compound & symmetry & system & method & root mean square deviation (RMSD) of atomic positions from the lattice sites [Å] & largest eigenvalue of the strain tensor relative to the volume-matched perfect crystal, in any cell, accurate to within 2 points [%] \\
\hline
CoSi$_{2}$ & Fm$\bar{3}$m & randomly distributed substitutional Ag on Co sites, concentration 9% on the cobalt sublattice, 2.9 per 100 sites overall & DFT (PBEsol) & 0.10 & 0.5 \\